Compound  Space group  Theory  Result
Fe2Rh9Cu  P4/mmm, no. 123  DFT (r2SCAN)  maximum integrated spin magnetization within an atomic sphere 3.37 μB
CsPaTe2  R-3m, no. 166  r²SCAN+rVV10  maximum integrated spin magnetization within an atomic sphere 1.49 μB
half-Heusler CePdBi  -  r²SCAN+rVV10  maximum integrated spin magnetization within an atomic sphere 0.98 μB
KGdSeS  R3m, no. 160  r²SCAN+rVV10  maximum integrated spin magnetization within an atomic sphere 6.97 μB
Ag6TcCl12  R-3  r²SCAN+rVV10  maximum integrated spin magnetization within an atomic sphere 1.89 μB
BaLaCuRuO6  I-4, no. 82  r²SCAN+U  maximum integrated spin magnetization within an atomic sphere 1.49 μB
Mn4GaSnC2  P-6m2, no. 187  DFT (r2SCAN)  maximum integrated spin magnetization within an atomic sphere 2.55 μB; stabilization energy of the best altermagnetic state over the best competing magnetic state -36 meV per magnetic atom
MnRu5Ga6  Immm, no. 71  DFT (r2SCAN)  maximum integrated spin magnetization within an atomic sphere 3.68 μB